Calculated properties

SrAgAs (P63/mmc) was studied in HSEsol, where its net magnetic moment μ equals 0.0 μ_B/atom.
Within r2SCAN+rVV10, tetragonal CuAl2Cl7 (P-42_1m, No. 113) is found to have a calculated density of 2.19 g/cm³, a formation energy ΔEcp relative to the most competing phases of 63 meV/atom and an E_coh of 3.63 eV/atom.
KNiSnO4 (C2/m) was studied in r²SCAN, where its calculated density equals 4.62 g/cm³, its formation energy ΔEcp relative to the most competing phases equals 41 meV/atom and its E_coh equals 4.44 eV/atom.
NaMnF3 (Fdd2) was studied in a learned potential, which relaxed it where DFT didn't, where its V (MLIP-relaxed) equals 14.16 Å³/atom, its formation energy ΔEf predicted by a machine-learned interatomic potential (MLIP) for its own relaxed structure equals -2.932 eV/atom and its ML-predicted energy above hull at the ML-relaxed geometry equals 68 meV/atom.